* Al_ad on free-standing ML SnO: dielectric-dependent range-separated hybrid r2SCAN (remark: the defect holds the carrier little better than the perfect sheet does; the same atoms are lower as another defect; such values missed their lab check) (2+/+) CTL above the VBM 0.82 eV, (2+/+) CTL below the CBM 4.80 eV, position of the +2/+1 defect transition level relative to E_vac -6.23 eV
* gaseous Y(OMe)2, name: dimethoxoyttrium: binary-encounter-Bethe (BEB) theory on G0W0 levels//ωB97X-D3(BJ) (remark: not checked against measurements) electron-impact ionization rate constant (Maxwellian EEDF, Te = 2 eV) 2.5e-15 m³/s, electron-impact ionization rate constant (Maxwellian EEDF, Te = 3 eV) 9.8e-15 m³/s, electron-impact ionization rate constant (Maxwellian EEDF, Te = 5 eV) 3.7e-14 m³/s, electron-impact ionization rate constant (Maxwellian EEDF, Te = 10 eV) 1.3e-13 m³/s
* baddeleyite (ZrO2), substitutional N on the O site complexed with substitutional Ca on the Zr site (N(O)–Ca(Zr)), charge +2, spin 1/2, on the O site with 3 Zr at a mean 2.09 Å, about C1 symmetry, nucleus: O with 1 N at 1.33 Å, 2 Zr at 2.22 to 2.49 Å and 1 Ca at 2.30 Å, 1.33 Å from the atom with the most spin: PBEsol on HSE06 geometries isotropic ¹⁷O HFCC -7.84 MHz, uniaxial hyperfine constant b of the oxygen-17 nucleus (A∥ = a + 2b) -32.0 MHz, ¹⁷O nuclear quadrupole coupling e²Qq/h -10.9 MHz, Voronoi atomic spin population ρ 0.186 electrons
* a-InGaZnO (In:Ga:Zn = 1:3:6), O atom (neighbours Zn at 1.95 Å (which has 4 O), Zn at 2.00 Å (4 O), Zn at 2.11 Å (4 O), In at 2.52 Å (4 O); 4.33 Å from the defect) at an O vacancy holding one H (charge 0; as H on metal; the missing O was bonded to 1 In, 1 Ga and 2 Zn; nearest metals Ga at 1.9 Å, Zn at 2.0 Å, Zn at 2.3 Å, In at 2.8 Å and Ga at 3.6 Å): HSE06 on r2SCAN geometries (remark: a learned potential made the glass; it may ionize in a larger cell; this form is never the stable one in HSE06) site-projected s spin magnetisation (PAW sphere) 0.018 electrons, p-orbital spin population in the atom's PAW sphere 0.070 electrons